DFT results

trigonal SrMgZn2Ge2 [P-3m1], (11-20) facet, 6.4 Å film
functional: LDA
remark: doubtful: it includes the strain energy of another functional's geometry
surface energy σ: 1.07 J m⁻²

cubic PbNbF6 [Fm-3m], (001) facet, 8.8 Å film
functional: PET-MAD-S 1.6 (machine-learned potential)
surface energy σ: 0.14 J m⁻²